Calculated properties

At the ωB97M-V//ωB97X-D3(BJ) level, the gas-phase dissociative electron attachment e⁻ + Hf(tBu)Cl3 → Hf(tBu)Cl2 + Cl⁻ (remark: not checked against measurements) shows a thermochemical threshold energy at 0 K of 1.85 eV.
According to CCSD(T)//ωB97X-D3(BJ), the gas-phase dissociative ionization e⁻ + GeH(CF3) → Ge(CF3)⁺ (rearranged) + H + 2 e⁻ (remark: not checked against measurements) has a thermochemical threshold energy at 0 K of 10.23 eV.
According to r2SCAN-D4//ωB97X-D3(BJ), LaFCl⁻ formation by electron attachment to gas-phase LaFCl2 with loss of a neutral chlorine atom (remark: not checked against measurements) has a thermochemical threshold energy at 0 K of 4.44 eV.
According to CCSD(T)//ωB97X-D3(BJ), the gas-phase dissociative electron attachment e⁻ + SiCl2(PMe3) → SiCl2⁻ + PMe3 (remark: not checked against measurements) has a thermochemical threshold energy at 0 K of -0.11 eV.
At the ωB97M-V//ωB97X-D3(BJ) level, the gas-phase ion-pair formation e⁻ + SiMe(NH2)2 → Si(NH2)2⁺ + CH3⁻ + e⁻ (remark: not checked against measurements) shows a thermochemical threshold energy at 0 K of 9.75 eV.
At the ωB97M-V//ωB97X-D3(BJ) level, the gas-phase ion-pair formation e⁻ + SiMeF2 → SiMeF⁺ + F⁻ + e⁻ (remark: not checked against measurements) shows a thermochemical threshold energy at 0 K of 10.48 eV.
At the r2SCAN-D4//ωB97X-D3(BJ) level, dissociative electron attachment to gas-phase BCl2(OSiH3) producing BCl2⁻ and SiH3O (remark: not checked against measurements) shows a thermochemical threshold energy at 0 K of 4.96 eV.
According to PBE0-D3(BJ)//ωB97X-D3(BJ), the gas-phase ion-pair process e⁻ + RhF2(OH) → RhF2⁺ + OH⁻ + e⁻ (remark: not checked against measurements) has a thermochemical threshold energy at 0 K of 11.10 eV.
At the CCSD(T)//ωB97X-D3(BJ) level, CrBr2⁻ formation by electron attachment to gas-phase CrOBr2 with loss of a neutral oxygen atom (remark: not checked against measurements; some of this molecule's thresholds have a large triples correction; spin-contaminated) shows a thermochemical threshold energy at 0 K of 2.27 eV.
According to B2GP-PLYP-D3(BJ)//ωB97X-D3(BJ), the gas-phase dissociative electron attachment e⁻ + InMe2(SMe) → InMe(SMe) + CH3⁻ (remark: not checked against measurements) has a thermochemical threshold energy at 0 K of 2.63 eV.
At the ωB97M-V//ωB97X-D3(BJ) level, gas-phase negative ion formation via e⁻ + COCl2 → ClCO + Cl⁻ (remark: not checked against measurements) shows a thermochemical threshold energy at 0 K of -0.29 eV.
According to CCSD(T)//ωB97X-D3(BJ), the gas-phase dissociative ionization e⁻ + GeH2Me → GeH2 + CH3⁺ + 2 e⁻ (remark: not checked against measurements) has a thermochemical threshold energy at 0 K of 11.95 eV.
At the CCSD(T)//ωB97X-D3(BJ) level, the gas-phase dissociative electron attachment e⁻ + In(vinyl)3 → In(vinyl)2⁻ + C2H3 (remark: not checked against measurements) shows a thermochemical threshold energy at 0 K of 1.50 eV.
At the PBE0-D3(BJ)//ωB97X-D3(BJ) level, the gas-phase ion-pair formation e⁻ + MnMe(CO)2 → Mn(CO)2⁺ + CH3⁻ + e⁻ (remark: not checked against measurements) shows a thermochemical threshold energy at 0 K of 8.77 eV.
According to B2GP-PLYP-D3(BJ)//ωB97X-D3(BJ), the gas-phase ion-pair formation e⁻ + CF3COOH → CF2C(O)OH⁺ + F⁻ + e⁻ (parent molecule: trifluoroacetic acid) (remark: not checked against measurements) has a thermochemical threshold energy at 0 K of 10.50 eV.
At the CCSD(T)//ωB97X-D3(BJ) level, the gas-phase dissociative electron attachment e⁻ + Ti(OEt) → Ti⁻ + OEt (remark: not checked against measurements; a ground state's spin is unsure; a structure keeps a stray imaginary mode) shows a thermochemical threshold energy at 0 K of 3.99 eV.